DFT results

- B3 beryllium selenide: DFT (r2SCAN) average Be vibrational frequency ω<sub>av</sub> 479 cm^-1, average Se vibrational frequency ω<sub>av</sub> 172 cm^-1
- olivine magnesium orthosilicate: DFT (r2SCAN) average Mg vibrational frequency ω<sub>av</sub> 325 cm^-1, average Si vibrational frequency ω<sub>av</sub> 596 cm^-1, average O vibrational frequency ω<sub>av</sub> 508 cm^-1
- LiNbO3-type manganese titanate: r2SCAN+U average Mn vibrational frequency ω<sub>av</sub> 189 cm^-1, average Ti vibrational frequency ω<sub>av</sub> 316 cm^-1, average O vibrational frequency ω<sub>av</sub> 418 cm^-1
- lithium hexafluorostannate [P4<sub>2</sub>/mnm, #136]: DFT (r2SCAN) average Li vibrational frequency ω<sub>av</sub> 337 cm^-1, average Sn vibrational frequency ω<sub>av</sub> 217 cm^-1, average F vibrational frequency ω<sub>av</sub> 306 cm^-1
- 1T-silicon ditelluride: r2SCAN+rVV10 average Si vibrational frequency ω<sub>av</sub> 239 cm^-1, average Te vibrational frequency ω<sub>av</sub> 98 cm^-1
- yttrium sesquichloride [C2/m, #12]: r2SCAN+rVV10 average Y vibrational frequency ω<sub>av</sub> 145 cm^-1, average Cl vibrational frequency ω<sub>av</sub> 182 cm^-1
- Tl<sub>2</sub>MnGeTe<sub>4</sub> [I-42m, #121]: r2SCAN+rVV10 average Tl vibrational frequency ω<sub>av</sub> 38 cm^-1, average Mn vibrational frequency ω<sub>av</sub> 144 cm^-1, average Ge vibrational frequency ω<sub>av</sub> 174 cm^-1, average Te vibrational frequency ω<sub>av</sub> 90 cm^-1
- Zr3SiO8 [I-42m]: DFT (r2SCAN) average Zr vibrational frequency ω<sub>av</sub> 226 cm^-1, average Si vibrational frequency ω<sub>av</sub> 545 cm^-1, average O vibrational frequency ω<sub>av</sub> 481 cm^-1
- SrP2 [P21/c]: DFT (r2SCAN) average Sr vibrational frequency ω<sub>av</sub> 103 cm^-1, average P vibrational frequency ω<sub>av</sub> 250 cm^-1
- BaSrGeO<sub>4</sub> [P2<sub>1</sub>2<sub>1</sub>2<sub>1</sub>, #19]: DFT (r2SCAN) average Ba vibrational frequency ω<sub>av</sub> 96 cm^-1, average Sr vibrational frequency ω<sub>av</sub> 139 cm^-1, average Ge vibrational frequency ω<sub>av</sub> 302 cm^-1, average O vibrational frequency ω<sub>av</sub> 389 cm^-1
- Bi8Te9 [R-3m]: r2SCAN+rVV10 average phonon frequency 81 cm^-1, Debye temperature from the first moment of the phonon density of states 154 K, maximum phonon gap 0 cm^-1, energy of zero-point lattice vibrations 15.0 meV/atom, specific heat at constant volume at 298 K 0.148 kJ/(kg K)
- HfRuP [P-62m, #189]: DFT (r2SCAN) average Hf vibrational frequency ω<sub>av</sub> 120 cm^-1, average Ru vibrational frequency ω<sub>av</sub> 163 cm^-1, average P vibrational frequency ω<sub>av</sub> 323 cm^-1
- Pt<sub>2</sub>Sn<sub>3</sub> [P6<sub>3</sub>/mmc, #194]: DFT (r2SCAN) average Pt vibrational frequency ω<sub>av</sub> 96 cm^-1, average Sn vibrational frequency ω<sub>av</sub> 126 cm^-1
- Sc<sub>7</sub>In<sub>3</sub>N<sub>2</sub> [Cmmm, #65]: DFT (r2SCAN) average Sc vibrational frequency ω<sub>av</sub> 216 cm^-1, average In vibrational frequency ω<sub>av</sub> 113 cm^-1, average N vibrational frequency ω<sub>av</sub> 443 cm^-1
- Cu2MnGeSe4 [Pmn21]: DFT (r2SCAN) average phonon frequency 150 cm^-1, Debye temperature from the first moment of the phonon density of states 288 K, maximum phonon gap 27 cm^-1, energy of zero-point lattice vibrations 27.9 meV/atom, specific heat at constant volume at 298 K 0.332 kJ/(kg K)
- Hf<sub>2</sub>Ge [I4/mcm, #140]: DFT (r2SCAN) average Hf vibrational frequency ω<sub>av</sub> 123 cm^-1, average Ge vibrational frequency ω<sub>av</sub> 198 cm^-1
- BaSi<sub>2</sub>P<sub>2</sub> [P4<sub>2</sub>mc, #105]: DFT (r2SCAN) average Ba vibrational frequency ω<sub>av</sub> 78 cm^-1, average Si vibrational frequency ω<sub>av</sub> 325 cm^-1, average P vibrational frequency ω<sub>av</sub> 264 cm^-1
- K2SnO2 [P212121]: DFT (r2SCAN) average K vibrational frequency ω<sub>av</sub> 124 cm^-1, average Sn vibrational frequency ω<sub>av</sub> 145 cm^-1, average O vibrational frequency ω<sub>av</sub> 344 cm^-1
- zinc antimonite [P4<sub>2</sub>/mbc, #135]: DFT (r2SCAN) average Zn vibrational frequency ω<sub>av</sub> 174 cm^-1, average Sb vibrational frequency ω<sub>av</sub> 162 cm^-1, average O vibrational frequency ω<sub>av</sub> 411 cm^-1
- KY<sub>2</sub>CuS<sub>4</sub> [Cmcm, #63]: DFT (r2SCAN) average K vibrational frequency ω<sub>av</sub> 121 cm^-1, average Y vibrational frequency ω<sub>av</sub> 146 cm^-1, average Cu vibrational frequency ω<sub>av</sub> 120 cm^-1, average S vibrational frequency ω<sub>av</sub> 233 cm^-1
- ZnV2Te2O10 [P-1]: DFT (r2SCAN) average Zn vibrational frequency ω<sub>av</sub> 155 cm^-1, average V vibrational frequency ω<sub>av</sub> 362 cm^-1, average Te vibrational frequency ω<sub>av</sub> 177 cm^-1, average O vibrational frequency ω<sub>av</sub> 440 cm^-1
- La<sub>3</sub>SbO<sub>7</sub> [Cmcm, #63]: DFT (r2SCAN) average La vibrational frequency ω<sub>av</sub> 137 cm^-1, average Sb vibrational frequency ω<sub>av</sub> 233 cm^-1, average O vibrational frequency ω<sub>av</sub> 382 cm^-1
- Ag2HgSnSe4 [Pmn21]: r2SCAN+rVV10 average Ag vibrational frequency ω<sub>av</sub> 74 cm^-1, average Hg vibrational frequency ω<sub>av</sub> 55 cm^-1, average Sn vibrational frequency ω<sub>av</sub> 138 cm^-1, average Se vibrational frequency ω<sub>av</sub> 143 cm^-1
- LaRh<sub>3</sub> [R-3m, #166]: DFT (r2SCAN) average La vibrational frequency ω<sub>av</sub> 96 cm^-1, average Rh vibrational frequency ω<sub>av</sub> 139 cm^-1